r²SCAN+D3(BJ) run on AlInOS2 (space group C2) finished: ΔH_mix relative to InAlO3 (R32) and InAlS3 (R32) = 125.8 meV per atom